| compound | system | theory | remark | result |
|---|---|---|---|---|
| otherwise H-covered Si(110) | band of the bend of SiH bonded to Ge and two Si (2 modes per cell) beside the reacting site before the step Si2H6(g) → Si2H5* + H* (at two bonded surface atoms (bare Si and bare Ge)), 1.3 nm² cell | DFT-PBEsol | not checked against measurements; rough, from few k-points | infrared band strength per cell, summed over the two in-plane axes 520 km/mol |
| β-phase Si₃N₄ (0001) surface with areal densities of 6.0 NH₂/nm² and 6.0 NH/nm² | band of the C-C stretch of CH3 bonded to C (mixed with the N-C stretch of CH3 bonded to N; one mode per cell) at the reacting site after the step N-Hf(NH2)(NEtMe)2* + NH3 → N-Hf(NH2)2(NEtMe)* + HNEtMe (earlier: Hf(NEtMe)4 binds at N-H and loses NEtMe as HNEtMe, then NH3 replaces the grafted group's NEtMe with NH2, releasing HNEtMe), 1.5 nm² cell | DFT-PBEsol | not checked against measurements; the product may have lower forms | out-of-plane IR intensity per cell 6.7 km/mol |
| α-cristobalite SiO₂(101) with a single-silanol density of 4.9 nm⁻² | band of the symmetric C-H stretch of CH3 bonded to Al (2 modes per cell) at the reacting site after the step Hf-O-H* + AlMe3 → Hf-O-AlMe2* + CH4 (earlier: HfCl4 binds at O-H and loses Cl as HCl, then H2O replaces the grafted group's Cl with OH, releasing HCl (three times)), 1.6 nm² cell | rev-vdW-DF2 | not checked against measurements; the product may have lower forms | out-of-plane IR intensity per cell 13 km/mol |
| hydroxylated (-111) surface of monoclinic HfO₂ with 2.3 terminal OH/nm² and 2.3 bridging OH/nm² | band of the Ta-Cl stretch of Cl bonded to Ta (one mode per cell) at the reacting site after the step O-H* + TaCl5 → O-TaCl4* + HCl, 1.3 nm² cell | DFT-PBEsol | not checked against measurements; the product may have lower forms | out-of-plane IR intensity per cell 36 km/mol |
| hydroxylated α-Al2O3(0001), with 15.3 bridging OH per nm² | band of the Si-O stretch of O bonded to two Al and Si (one mode per cell) at the reacting site after the step O-H* + SiMe2(NMe2)2 → O-SiMe2(NMe2)* + HNMe2, 1.4 nm² cell | r²SCAN+rVV10 | not checked against measurements; the product may have lower forms | out-of-plane IR intensity per cell 180 km/mol |
| a-InGaZnO₄ surface at a coverage of 6.9 OH/nm² | band of the In-O stretch of OH bonded to Al and In (mixed with the bend of OH bonded to Al and In; the higher in wavenumber of 2 such; one mode per cell) at the reacting site before the step O-H* + O-AlMe2* → (O)2AlMe* + CH4 (earlier: AlMe3 monomer binds at O-H and loses Me as CH4), 1.2 nm² cell | DFT-PBEsol | not checked against measurements; one small patch, and a learned potential made the glass; rough, from few k-points | infrared band strength per cell, summed over the two in-plane axes 31 km/mol |